When a substitutional I impurity at the Se site (next to 2 Al) in LaAlSe$_{3}$ (C2/m) (1 in 18) is calculated with HSE06 hybrid DFT, the calculated largest gap near E$_{F}$ is 1.843 eV and the calculated E$_{LUMO}$ − E$_{HOMO}$ is 0.000 eV.

When a substitutional Pb impurity at the Ga site in Ta$_{10}$Ga$_{6}$C (P$\bar{3}$1m) (1 in 12) is calculated with r2SCAN+SOC (remark: doubtful: it includes the strain energy of another functional's geometry), the ΔE$_{sub}$ is 2.24 eV.